DFT results

Task: estimate the M06-HF result for As2CuK4Rb (space group R-3m) (lattice parameters set to RbK4CuSb2 values).
Answer: calculated bandgap 4.64 eV

Task: estimate the r²SCAN+D3(BJ) result for HfSeS (space group P-3m1).
Answer: calculated bandgap 0.65 eV

Q: What does PBEsol+DMFT give for CoMoNbTi (space group Imm2)?
A: The calculated bandgap is 0.00 eV.

Task: estimate the LAK result for B3BaLiN6Pb3 (space group R-3m).
Answer: calculated bandgap 1.00 eV

Task: estimate the rev-vdW-DF2 result for Ga2NP (space group Pmma) (remark: doubtful: the cells may differ in a second way, such as a distortion that only some of them made, so their differences needn't come from the stated change).
Answer: calculated bandgap 0.00 eV

Q: What does HSE06 hybrid DFT give for Li2SiSe2S (space group Cmc21)?
A: The calculated bandgap is 3.37 eV.

Task: estimate the vdW-DF3-opt1 result for BiCa2Mg2P2SbSr2 (space group Cm).
Answer: calculated bandgap 0.73 eV

Task: estimate the PBEsol+DMFT result for WMo3S7Se (space group P3m1).
Answer: calculated bandgap 0.46 eV